With r2SCAN meta-GGA, we obtain for a near-interface N–H complex (N on the Si site) in Si3N4/Si(001) (d_int = 9.0 Å (in Si, from interface #2)) (remark: one site in one model; the passivant doesn't stay bonded at the defect; not checked against measurements) a binding energy Eb (> 0 if bound) with respect to the H interstitial 8.5 Å deep in Si, for EF at the Si VBM of 1.63 eV, a binding energy Eb vs. H_i located 8.5 Å into the Si (EF at mid-gap of Si, positive = bound) of 2.01 eV and a binding energy relative to interstitial H at a depth of 8.5 Å in the Si (positive if bound) with the Fermi level at the Si conduction band minimum of 1.98 eV.